When Au(001) on CaTiO3(001) (orthorhombic perovskite structure) is calculated with r2SCAN+rVV10 with HSE06 band edges, the n-SBH is 0.914 eV.
When a Fm-3m MgO (100)/P4/nmm BiOF (001) stack is calculated with r2SCAN+rVV10 with HSE06 band edges, the valence band lineup (MgO measured from BiOF) is 1.14 eV and the conduction band lineup (MgO measured from BiOF) is 3.63 eV.